AgMgIrF6 (P-31c) by r2SCAN shifted to the HSE06 gap → zero-frequency electronic refractive index 1.60, electronic part of the relative permittivity (ε_el) 2.56, index of refraction at 589 nm 1.62, Δn(λ → ∞) 0.021, refractive-index anisotropy at 589 nm 0.020, Abbe value 41
TlScSiS₄ (No. 11) by r2SCAN shifted to the HSE06 gap → zero-frequency electronic refractive index 2.43, electronic part of the relative permittivity (ε_el) 5.88, index of refraction at 589 nm 2.57, Δn(λ → ∞) 0.089, refractive-index anisotropy at 589 nm 0.091, Abbe value 13
BH₃Se (No. 26) by r2SCAN+rVV10 shifted to the HSE06 gap → zero-frequency electronic refractive index 1.89, electronic part of the relative permittivity (ε_el) 3.57, index of refraction at 589 nm 1.93, Δn(λ → ∞) 0.284, refractive-index anisotropy at 589 nm 0.315, Abbe value 32
Ca₃Fe₂(SeO₃)₆ (No. 167) by r2SCAN+U shifted to the HSE06 gap → zero-frequency electronic refractive index 1.90, electronic part of the relative permittivity (ε_el) 3.62, index of refraction at 589 nm 1.96, Δn(λ → ∞) 0.121, refractive-index anisotropy at 589 nm 0.132, Abbe value 22